rocksalt CaO with 2 Ca replaced by Mg in a supercell of 16 formula units, one quasi-random cell, stress-free, space group Fmmm
functional: r2SCAN+rVV10
remark: not checked against measurements
effective number of neighbours coordinating calcium: 6
maximum deviation of calcium from its ideal crystallographic position: 0.04 Å
maximum deviation of oxygen from its ideal crystallographic position: 0.14 Å